Computed values

Compound  Case  Method  Remark  Result
AlN(0001), with NH2 on three in four of the top Al atoms and NH3 on the rest  reaction N-H* + MoOF4 → N-MoOF3* + HF, 1.00 nm² cell, gas at 10 Pa  transition-state theory on HSE06-D3(BJ)//r²SCAN+rVV10  r2SCAN+rVV10 missed its lab check on sticking probabilities; an unconfirmed saddle; includes a surface proton's move; other bonds change too; the polar slab has an unscreened field; the saddle may be that of another motion; with estimated vibrations  Arrhenius activation energy for reaction from the adsorbed state (250 °C) 0.69 eV; common logarithm of the forward reaction rate coefficient (per second, from the adsorbed state) at 250 °C 7.9
NiSi(010) (bare, space group Pnma, shortest axis b)  reaction Ru(tmm)(CO)3 → Ru(tmm)(CO)2* + CO* (Ru(tmm)(CO)3 = tricarbonyl(trimethylenemethane)ruthenium) at a full inhibitor layer of aniline (bound by aniline → C6H6N* + H*; 2.7 per nm²), supercell area 1.13 nm², p_gas = 10 Pa  transition-state theory on optB88-vdW//r²SCAN+rVV10  not checked against measurements; from a constrained structure, not a true saddle; the slab has a lower form; with estimated vibrations  Arrhenius activation energy for reaction from the adsorbed state (250 °C) 1.41 eV; common logarithm of the forward reaction rate coefficient (per second, from the adsorbed state) at 250 °C -2.6; log10 of the reverse rate constant in s⁻¹ at 250 °C 11.1; log10 of the one-way (forward) rate per site in s⁻¹ at 250 °C, with no reverse reaction -7.7
amorphous HfO2 film surface with an areal OH density of 6.7/nm²  reaction O-H* + HfCpCl3 → O-HfCl3* + CpH (HfCpCl3 = trichloro(cyclopentadienyl)hafnium) at a full inhibitor layer of bis(dimethylamino)dimethylsilane (bound by SiMe2(NMe2)2 + H* → SiC4H12N* + C2H7N; 1.7 per nm²), less one molecule per cell,, supercell area 1.19 nm², p_gas = 10 Pa  transition-state theory on ωB97M-V//r²SCAN+rVV10  not checked against measurements; a higher saddle may lie on the way; an unconfirmed saddle; one patch of a glass that a learned potential made; other bonds change too; with estimated vibrations  Arrhenius activation energy for reaction from the adsorbed state (250 °C) 0.38 eV; common logarithm of the forward reaction rate coefficient (per second, from the adsorbed state) at 250 °C 9.4; log10 of the reaction probability at 250 °C 0.0
bare Ru(0001)  reaction Ru(EtCp)(dmpd) → C14H19Ru* + H* (by C-H scission; Ru(EtCp)(dmpd) = (2,4-dimethylpentadienyl)(ethylcyclopentadienyl)ruthenium) at a full inhibitor layer of bis(dimethylamino)dimethylsilane (bound by SiMe2(NMe2)2 → SiC6H17N2* + ½ H2; 1.9 per nm²), less one molecule per cell,, 1.57 nm² cell, gas at 10 Pa  transition-state theory on optB88-vdW//r²SCAN+rVV10  not checked against measurements; an unconfirmed saddle; with estimated vibrations  Arrhenius activation energy for reaction from the adsorbed state (250 °C) 0.54 eV; common logarithm of the forward reaction rate coefficient (per second, from the adsorbed state) at 250 °C 8.8; log10 of the reverse rate constant in s⁻¹ at 250 °C 5.5; log10 of the reaction probability at 250 °C 0.0